First-principles data

1. H-transfer step from adsorbed CH3CH2CH2CH to the Ru(10-11) surface, CH3CH2CH2CH* → CH3CH2CH2C* + H*: r²SCAN+rVV10//rev-vdW-DF2 (remark: not checked against measurements) reaction energy E_rxn, non-interacting separate adsorbates -1.08 eV
2. Σ37 (743)[-111] symmetric tilt grain boundary in CsCl-type IrAl: RPBE (remark: not checked against measurements; may depend on the cell's size) W_sep 2.92 J m⁻²
3. the gas-phase dissociative electron attachment e⁻ + SiCl(OH)3 → SiCl(OH)2 + OH⁻: ωB97M-V//ωB97X-D3(BJ) (remark: not checked against measurements) 0 K thermochemical limit for the reaction 4.09 eV
4. N_O defect in a-In-Ga-Zn-O with a cation ratio of In:Ga:Zn = 3:2:1, at an O site originally bonded to Ga at 1.88 Å, Zn at 2.15 Å, In at 2.17 Å, Ga at 2.25 Å, Fermi level at the conduction band minimum, against ½N2 and ½O2: HISS (remark: a learned potential made the glass; not checked against measurements, and a related check on crystals missed; a single hole may be bound too weakly; one site in one model) formation energy of the defect in the 0 charge state 4.55 eV
5. V_Ir at the fcc Ir(110) surface, bulk-terminated surface: GGA-PBEsol (remark: not checked against measurements) formation energy with respect to the bulk 0.56 eV
6. first intermediate in the aqueous cleavage of the Si-O bond of Si(OH)3-OZr(OH)3 (a cluster model of a silicate of Zr) by water (helped by H3PO4), 3 further explicit waters, etchant at 1 mol/L, associative path; at this point: adduct: ωB97M-V/SMD//B3LYP-D4 Si–O(leaving group) Wiberg bond index 0.64, intrinsic atomic orbital partial charge on the central silicon atom 1.89 e, IAO partial charge of the leaving oxygen atom -0.85 e
7. α-quartz SiO2 [P3221], B on Si's site next to C on Si's site, in its lowest form at each charge: r²SCAN (remark: the pair may not be bound; not checked against measurements) lowest principal value of the elastic dipole tensor for q = -1, EF = E_VBM (positive = expansive) -12.5 eV, intermediate principal component of the defect elastic dipole in charge state -1, Fermi energy at the valence-band maximum, positive for a defect that expands the host -11.8 eV, most positive principal value of the elastic dipole tensor for charge state -1, Fermi level pinned at the VBM (positive for an expansive defect) -6.4 eV
8. gaseous GeHI2, name: diiodogermyl radical: PBE0-D3(BJ)//ωB97X-D3(BJ) (remark: not checked against measurements; probably a little low, as the bonds to iodine come out too short) VEA 2.28 eV, negative-ion vertical detachment energy 3.47 eV